When the etch step (*Si)GeH3 + HCl(g) → *SiH + GeH3Cl(g) (HCl breaking the last Ge-Si back bond) on Si(111) whose top-layer Si atoms each carry one H (1.15 nm² supercell) is calculated with ωB97M-V//r2SCAN+rVV10 (remark: not checked against measurements), the binding energy of the reactant on the surface before reaction (negative if bound) is -0.15 eV, the overall reaction energy, separated reactants to separated products is -0.20 eV, the energy change from the separated reactants to the products as adsorbed, desorption not included is -0.37 eV and the desorption energy of the product molecule is 0.17 eV.